compound	symmetry	functional	remark	result
TaFeGe	P-62m, #189	PBEsol	-	compression modulus 237 GPa
CrCo<sub>5</sub>	C2/m, #12	PBEsol	doubtful	unit-cell parameter a 7.736 Å; b lattice parameter 3.447 Å; unit-cell parameter c 4.890 Å; crystal density 9.308 g/cm^3; mean NN distance 2.435 Å; cell angle beta (conventional cell) 108.4 °